First-principles data

ordered Zr₀.₂₅Ti₀.₇₅Ta₄N₆(11-21) surface (P312, no. 149) was studied in DFT (r2SCAN), where its E_surf equals 2.51 J/m^2.
ZrTl₃(001) surface (I4/mmm, no. 139) was studied in r²SCAN+rVV10, where its E_surf equals 0.71 J/m^2.
Within DFT (r2SCAN), Nd₃MoCr₂B₁₂(22-3) surface (C2/m, no. 12) is found to have an E_surf of 2.34 J/m^2.
BaBe₈As₂P₄(017) surface (Immm, no. 71) was studied in r²SCAN+rVV10, where its E_surf equals 0.67 J/m^2.
Within DFT (r2SCAN), MnFeNi₂B₄(110) surface (Imm2, no. 44) is found to have an E_surf of 2.03 J/m^2.
W₅Mo(10-14) surface (P-3m1, no. 164) was studied in r²SCAN+rVV10, where its E_surf equals 4.00 J/m^2.
Within r²SCAN+rVV10, OF₂(031) surface (Imm2, no. 44) is found to have an E_surf of 0.10 J/m^2.
Cs₂Sn₂Te₅(130) surface (C2/c, no. 15) was studied in r²SCAN+rVV10, where its E_surf equals 0.21 J/m^2.
Within r²SCAN+rVV10, the (001) surface of AsOCl (P212121) is found to have an E_surf of 0.20 J/m^2.
Within DFT (PBEsol), the (01-15) surface of Po2Te3 (R-3m) is found to have an E_surf of 0.23 J/m^2.
Within DFT (r2SCAN), Li₃BaYMg₂Sb₄(01-13) surface (P3m1, no. 156) (remark: may be polar) is found to have an E_surf of 0.54 J/m^2.
The (111) surface of ZnGeN2 (I-42d) was studied in r²SCAN+rVV10 (remark: may be polar), where its E_surf equals 2.62 J/m^2.
ReGaSi(103) surface (P4/nmm, no. 129) was studied in DFT (r2SCAN), where its E_surf equals 2.15 J/m^2.
The (100) surface of InRhTeO6 (P42nm) was studied in DFT (r2SCAN), where its E_surf equals 1.41 J/m^2.
Within DFT (r2SCAN), the (001) surface of MgZnBr4 (P2/m) is found to have an E_surf of 0.02 J/m^2.
Within r²SCAN+rVV10, the (312) surface of AgGe2Br5 (C2/m) (remark: perhaps lowered by a distortion) is found to have an E_surf of 0.23 J/m^2.